Computed values

compound, space group, functional, net magnetization [μB per atom]
magnesium thiochromite, C2/m, r2SCAN, 0.0